amorphous Ga-Zn oxide (Ga:Zn = 2:1), defect-free by HSE06 ΔSCF on r2SCAN geometries (remark: such values missed their lab check; a learned potential made the glass) => maximum over 8 quenched samples of the change in the average O 1s minus Zn 2p binding-energy separation relative to crystalline ZnO 0.12 eV, 1σ of Δ⟨EB(O 1s) − EB(Zn 2p)⟩ over 8 quenched samples 0.08 eV